Calculated properties

When triclinic AgGaP<sub>2</sub>SeS<sub>5</sub> [P1] is calculated with r²SCAN+D3(BJ), the conduction-band effective mass is 0.35 m0. When tetragonal ScAuAg [P4/nmm] is calculated with r2SCAN meta-GGA, the unit cell dimension a is 3.548 angstrom, the cell parameter along the c axis is 8.818 angstrom, the calculated density is 10.47 g/cc, the avg. NN distance r<sub>NN</sub> is 2.839 angstrom and the minimum atomic pair distance r<sub>min</sub> is 2.827 angstrom. When a monoclinic CoS<sub>2</sub>Cl<sub>2</sub>(0 0 1) slab [C2/m] (7.0 Å thick) is calculated with r²SCAN+rVV10 (remark: doubtful: a missing or small moment may come from starting with too little spin, or none), the γ<sub>surf</sub> is 0.54 J/m^2. When a trigonal TaMoAs<sub>2</sub>(10-10) slab [P-3m1] (8.6 Å thick) is calculated with r2SCAN meta-GGA, the avg. NN distance r<sub>NN</sub> is 2.494 angstrom, the film thickness measured between the outermost atomic centers is 7.885 angstrom and the minimum atomic pair distance r<sub>min</sub> is 2.406 angstrom.